Ca5Ge3 in I4/mcm / DFT-r2SCAN / computed E_gap: 0.00 eV
LiAc2TaO6 in P21/c, No. 14, ion: Li, by: vacancy, directions: 1 / r2SCAN (on a learned potential's structures, which DFT didn't relax again where its forces were small, with any size correction from that potential's own relaxations) / Em(V_Li): 3.96 eV
BaMg4GeAs2 in P4/mmm / DFT-r2SCAN / cell volume per atom: 24.4 Å³ per atom
Sc4AlAs in I4mm / DFT-r2SCAN / magnetic moment per atom: 0.16 μ_B/atom
CrTe2 in Fd-3m, No. 227 / DFT-PBE / cell volume per atom: 27.0 Å³ per atom
Cs2Be2O3 in R-3m, No. 166 / r2SCAN+rVV10 / magnetic moment per atom: 0.00 μ_B/atom
wurtzite MnO in P63mc, No. 186 / r2SCAN+U / mass per unit volume: 4.43 g cm⁻³ / formation energy ΔEcp relative to the most competing phases: -101 meV/atom; vs experimental value: MnO (manganosite, cubic, Fm-3m): density 5.37 g/cm³
LiTiCl3 in F222, No. 22 / r2SCAN+U+rVV10 / cell volume per atom: 20.4 Å³ per atom
RbGaSe2 in I-42d, No. 122 / r2SCAN+rVV10 / mass per unit volume: 4.41 g cm⁻³ / formation energy ΔEcp relative to the most competing phases: 63 meV/atom / E_coh per atom: 3.40 eV/atom
ZrSnF8 in Cmmm, No. 65 / r2SCAN+rVV10 / cell volume per atom: 12.9 Å³ per atom
Gd6Mg2Zn in P-62m, No. 189 / DFT-PBE / ΔHf: -0.06 eV/atom
KNd2NbO6 in C2/m, No. 12 / DFT-HSE06 (remark: 4f levels left out) / computed Eg (direct): 5.29 eV